r2SCAN+rVV10 predicts that the reaction Si-N + HBr → Si-Br + H-N of one molecule with one Si-N bond in Si4O5N2 in non-crystalline form (at one 1.75 Å bond picked for a low transition state, with the attacked Si bonded to 2 O and 2 N, and the leaving N to 3 Si at angles of 115° and 129° to the bond, before the molecule comes) (remark: a learned potential made the glass) has an attacked-Si Bader charge of 3.17 e and a partial charge (Bader) on the leaving N of -2.30 e.